## (110)-oriented AlLaSi surface (I41md)
r²SCAN results
electron work function: 3.52 eV

## TiAlLiO4 (Imma)
r²SCAN results
volume: 9.8 Å³ per atom

## Ca2CdN2 (I4/mmm)
r2SCAN+rVV10 results
incompressibility: 86 GPa
shear modulus: 48 GPa
Young's modulus of elasticity: 121 GPa

## WS2 containing 10^19.5 Nb atoms/cm³, grown at 1100 °C and anion richness 0.5 (0 = anion-poor, 1 = anion-rich)
HSE06 defect energies with mass action results
log10 of the free hole concentration p in cm⁻³: 18.36
log10 of the solubility limit in cm⁻³: 20.47
supersaturation (μ − μ_sat): -0.699 eV

## Bi3Ni4Sb (Pmm2)
r²SCAN results
net spin moment: 0.00 μB per atom

## TiBeN2 (P-3m1)
r2SCAN+rVV10 results
ρ: 3.70 g cm⁻³
formation energy with respect to competing phases: 225 meV per atom
atomization energy per atom: 5.92 eV per atom

## Na2MoO4 (I-42d)
r²SCAN results
heat of formation: -2.19 eV per atom
experimental value: Na2MoO4 (cubic, Fd-3m): formation enthalpy = -1534.3 kJ/mol, or -2.2717 eV/atom (298 K)

## RuNiP (P-62m)
r²SCAN results
remark: the magnetic order is undecided
net spin moment: 0.00 μB per atom